DFT results

tetragonal Hf4Ir3Zn (space group No. 139) by MGGAC => density of states within about 0.4 eV of the Fermi level 0.509 states/eV per atom